| compound | space group | theory | highest polar LO phonon frequency [1/cm] |
|---|---|---|---|
| rhombohedral CaC₂S₂O₆F₆ | R-3 | r²SCAN and r²SCAN+rVV10 | 1311 |